Formula & Space group & Method & Result \\
\hline
SmTbN2 & R-3m, #166 & r2SCAN shifted to the HSE06 gap & n_⊥c (λ = 589 nm) 2.81; refractive index n_c at 589 nm 2.80 \\
Ni3(SeO3)3·H2O & P-1 & r2SCAN+U shifted to the HSE06 gap & principal refractive index at 589 nm (axis inclined 31° to c) 1.86; refractive index n at 60° from [010] (λ = 589 nm) 1.89; refractive index at 589 nm for light polarized at 29° to a 1.93 \\